Calculated properties

Calculations on the (211) surface plane of Y<sub>6</sub>Pt<sub>13</sub>Ga<sub>4</sub> (space group Im-3m, No. 229) (terminated by 2 Y, with 2 Pt beneath) with r²SCAN yield a work function Φ of 3.38 eV.

With r2SCAN with HSE06 band edges, we obtain for a Ho substitutional on Hf (HoHf) in monoclinic HfO<sub>2</sub> an unpaired electron count excluding 4f shells at charge +1 of 0.00, an unpaired electron count excluding 4f shells at charge 0 of 1 and an unpaired electron count excluding 4f shells at charge -1 of 0.00.

With r²SCAN, we obtain for the (100) surface plane of W<sub>4</sub>Mo<sub>5</sub> (space group I4/mmm, No. 139) (terminated by a half layer of Mo, with W<sub>2</sub>Mo beneath) a work function Φ of 2.96 eV.

Calculations on a pair made of a Li substitutional on Zn and a Na substitutional on Zn (LiZn–NaZn) in wurtzite ZnO with PBE0 yield a trap level E<sub>t</sub> − E<sub>v</sub> (2-/-) of 1.43 eV.